Q: What does a mean-field microkinetic model on rev-vdW-DF2 (worse than guessing on published processes) give for thermally driven rhodium ALD on (211)-oriented Rh with (η5-C5H4Et)Rh(1,5-cod) in the first half-cycle and O3 in the second (doses: 10 Pa for 2 s then 100 Pa for 10 s, with 5 s purges, cod: 1,5-cyclooctadiene) (remark: this model missed its lab check; depends on steps whose barriers are unknown; every site acts as a step edge in the model; the precursor already loosens a ligand as it lands; the model has no sink for the precursor's carbon, so any that stays limits growth; crowding rests on a rough rule; saturation is unsure, as dense layers rebuild the surface; no growth of Rh, with solid RhO2 favoured; that may be false, as this functional puts deposition too far uphill)?
A: The net Rh growth per cycle (100 °C) is 0.00 atoms/nm².